DFT results

We ran HSEsol on the (110) surface of chalcopyrite AgInSe2 (I-42d) (8.8 Å film) and found that its calculated E_g (direct) is 1.921 eV. When bulk AgInSe2 (I-42d) is measured, the band gap is 1.18 eV.
When a (11-20)-oriented surface of ZnCdS2 (#156) (film 5.9 angstroms in thickness) is calculated with HSE03, the calculated E_g (direct) is 3.191 eV.
When a (010)-oriented surface of löllingite (FeAs2) (film 17.6 angstroms in thickness) is calculated with HSE06 (remark: doubtful: the step to a band edge, which was taken from another method's bands, may not hold here), the calculated E_g (direct) is 1.338 eV.
We ran PBE on a (100)-oriented surface of Al2Sc3N5 (#12) (film 6.9 angstroms in thickness) and found that its calculated E_g (direct) is 1.566 eV.
When an ultrathin sheet of MoWS4 (#51) (layer count 3) is calculated with LDA, the calculated E_g (direct) is 1.532 eV. In experiments on bulk Mo0.5W0.5S2 (alloy, P63/mmc), the smallest direct gap is 1.86 eV (300 K, A exciton transition energy, exciton binding not added).
When a (11-20)-oriented surface of Ga2In3P2As3 (#160) (film 6.2 angstroms in thickness) is calculated with LDA, the calculated E_g (direct) is 0.651 eV.
We ran PBE on the (100) surface of Pb3SSeTe (I4mm) (6.5 Å film) and found that its calculated E_g (direct) is 0.699 eV.
We ran HSE06 on a (0001)-oriented surface of InScO3 (#148) (film 9.5 angstroms in thickness) and found that its calculated E_g (direct) is 4.694 eV.
We ran PBE0@PBE on a sheet of Pb3SnO4 (Pm) (1 layer) and found that its calculated E_g (direct) is 3.973 eV.
We ran PBE+D3 on Ga3PAs2 (#44) and found that its calculated E_g (direct) is 0.649 eV.
When CdS (#194) is calculated with HSE06@PBE, the calculated E_g (direct) is 1.650 eV. Measurements on CdS (P63mc) find a band gap of 2.42 eV (bulk).
When Y2Se3 (#166) is calculated with LDA, the calculated E_g (direct) is 2.027 eV.